DFT results

compound & space group & case & functional & remark & result \\
\hline
AlN & - & C_{N}-V_{Al} complex & HSE & C_N–v_Al(+5) can rearrange into a lower defect; C_N–v_Al(+5) may not be converged; C_N–v_Al can rearrange into a lower defect; C_N(+5) may not be converged; v_Al can rearrange into a lower defect & binding energy (positive if they attract) (Fermi level at the valence band's top) 6.71 eV \\
α-quartz SiO2 & - & Ga_{Si}-Mg_{Si} complex & HSE & - & binding energy (positive if they attract) (Fermi level at mid-gap) -1.06 eV \\
HfZrO4 & Pc & La on Zr's site next to Y on Hf's site, an ordered alloy & HSE & - & binding energy (positive if they attract) (La_Zr(0) + Y_Hf(0) → La_Zr–Y_Hf(0)) 0.71 eV; binding energy (positive if they attract) (La_Zr(-1) + Y_Hf(-1) → La_Zr–Y_Hf(-2)) -0.10 eV \\
monoclinic ZrO2 & P21/c & interstitial F next to interstitial H & HSE & F_i–H_i can rearrange into a lower defect; the host may rearrange around F_i(0); F_i can rearrange into a lower defect & binding energy (positive if they attract) (between neutral defects) 4.36 eV \\
monoclinic HfO2 & P21/c & Nb on Hf's site next to Si on Hf's site & r²SCAN & some electrons of Si_Hf(-2) may be the host's own & binding energy (positive if they attract) (Nb_Hf(-1) + Si_Hf(-2) → Nb_Hf–Si_Hf(-3)) -0.18 eV \\
β-Ga2O3 & C2/m & Ti_{Ga}-H_{i} complex & HSE & - & binding energy (positive if they attract) (Fermi level at the host's own trapped hole's level) -0.37 eV; binding energy (positive if they attract) (Fermi level at mid-gap) -0.37 eV; binding energy (positive if they attract) (Fermi level at the conduction band's bottom) 0.02 eV; binding energy (positive if they attract) (between neutral defects) 0.02 eV \\
HfSiO4 & I41/amd & B on Si's site next to interstitial H & PBE0 & - & binding energy (positive if they attract) (B_Si(0) + H_i(+1) → B_Si–H_i(+1)) 0.69 eV; binding energy (positive if they attract) (B_Si(-1) + H_i(+1) → B_Si–H_i(0)) 1.25 eV; binding energy (positive if they attract) (B_Si(-1) + H_i(-1) → B_Si–H_i(-2)) -0.80 eV \\
cubic In2O3 & - & Si_{In}-V_{In} complex & r²SCAN & the host may rearrange around Si_In–v_In(+2); the host may rearrange around v_In(+1) & binding energy (positive if they attract) (Si_In(+1) + v_In(+1) → Si_In–v_In(+2)) 0.93 eV \\
GaN & - & Ca_{Ga}-V_{Ga} complex & r²SCAN & Ca_Ga–v_Ga(-4) may not be converged; Ca_Ga–v_Ga can rearrange into a lower defect & binding energy (positive if they attract) (Ca_Ga(-1) + v_Ga(-3) → Ca_Ga–v_Ga(-4)) -0.93 eV \\
β-Si3N4 & - & H_{i}-O_{i} complex & PBE0 & the host may rearrange around H_i–O_i(-1); the host may rearrange around O_i(-2) & binding energy (positive if they attract) (H_i(+1) + O_i(-2) → H_i–O_i(-1)) 2.92 eV \\
Si & - & Pt_{Si}-C_{i} complex & HSE & Pt_Si–C_i can rearrange into a lower defect & binding energy (positive if they attract) (Fermi level at the valence band's top) 1.09 eV; binding energy (positive if they attract) (Fermi level at the conduction band's bottom) 1.72 eV \\
InGaZnO4 & P2/m & Sn_{Ga}-V_{Ga} complex, an ordered alloy & HSE & the host may rearrange around v_Ga(0); v_Ga can rearrange into a lower defect & binding energy (positive if they attract) (Fermi level at mid-gap) 0.97 eV; binding energy (positive if they attract) (between neutral defects) 1.84 eV \\
alpha-Al2O3 & R-3c & Ge on Al's site next to Mg on Al's site & r²SCAN & some electrons of Ge_Al–Mg_Al(-4) may be the host's own; some electrons of Ge_Al(-3) may be the host's own & binding energy (positive if they attract) (Ge_Al(-3) + Mg_Al(-1) → Ge_Al–Mg_Al(-4)) -0.94 eV \\
2H-WS2 & P63/mmc & vacancy of S next to a vacancy of S & r²SCAN & - & binding energy (positive if they attract) (v_S(0) + v_S(0) → v_S–v_S(0)) 0.23 eV; binding energy (positive if they attract) (v_S(-1) + v_S(0) → v_S–v_S(-1)) 0.32 eV \\
CdTe & - & Cl_{Te}-V_{Cd} complex & HSE & - & binding energy (positive if they attract) (Fermi level at the valence band's top) 0.62 eV; binding energy (positive if they attract) (Fermi level at mid-gap) 1.07 eV; binding energy (positive if they attract) (Fermi level at the conduction band's bottom) 1.07 eV; binding energy (positive if they attract) (between neutral defects) 1.69 eV \\
Ge & - & N_{Ge}-F_{i} complex & HSE & - & binding energy (positive if they attract) (N_Ge(+1) + F_i(-1) → N_Ge–F_i(0)) 1.30 eV \\